Computed values

bilayer of BiTeI (I-Bi-Te from the bottom) on BiTeI (Te-Bi-I from the bottom) in AbC AcB stacking, site letters run upward through the stack, cations lowercase and anions uppercase by rev-vdW-DF2 (remark: not checked against measurements; sensitive to the choice of valence shells) => interlayer spacing between the facing atomic planes 3.289 Å
amorphous GaZnO_x (Ga/Zn = 2/1), O atom (of a hydroxyl; neighbours Zn at 1.91 Å (which has 4 O), Ga at 2.03 Å (5 O); H at 0.974 Å; 0.97 Å from the defect) at interstitial H (charge +1; as a hydroxyl; nearest metals Zn at 2.4 Å, Zn at 2.5 Å, Ga at 2.6 Å, Zn at 2.7 Å and Ga at 3.0 Å) by HSE06 on r2SCAN geometries (remark: such values missed their lab check; a learned potential made the glass; includes a lasting rearrangement of the glass; the sign means little, as η is near 1) => quadrupole coupling C_Q of ¹⁷O 6.13 MHz, field-gradient asymmetry η 0.78